Simulation summary

Task: estimate the a collision-limit estimate on CCSD(T)//PBE0-D3(BJ) result for the gas-phase reaction IrCl3 → IrCl2 + Cl (remark: not checked against measurements; spin-orbit coupling is treated only roughly; the program warned about an electronic state).
Answer: log10 of an upper bound on the high-pressure rate constant in s⁻¹ (200 °C) -8.2, log10 of an upper bound on the high-pressure rate constant in s⁻¹ (300 °C) -4.1 and log10 of an upper bound on the high-pressure rate constant in s⁻¹ (400 °C) -1.3